Calculated properties

compound; case; theory; remark; ¹⁷O C_Q [MHz]
a-InGaZnO4 (low density, 5.24 g/cc); "O atom (bonded to 1 In, 1 Ga and 1 Zn; 2.85 Å from the defect) at an O vacancy holding one H (charge -1; as H on metal; the missing O was bonded to 1 Ga and 2 Zn; nearest metals Zn at 1.3 Å, Zn at 1.6 Å, Ga at 1.7 Å, In at 3.1 Å and Zn at 3.5 Å)"; HSE06 on r2SCAN geometries; "such values missed their lab check; a learned potential made the glass; metals trap two of the electrons, and in HSE06 such forms are almost never as stable as charge +1"; 5.56